| crystal | system | method | remark | energy required for removal at the least strongly held site found, any ligands being taken from the surface [eV] |
|---|---|---|---|---|
| GaAs (110) surface, bare before adsorption, with 5.9 × 10¹⁴ Cl atoms/cm² adsorbed | removal of one surface atom as GaCl3(g), 1.35 nm² supercell | r2SCAN+rVV10 | not checked against measurements; a rebuilt layer, which a real surface needn't reach; an upper bound | 3.83 |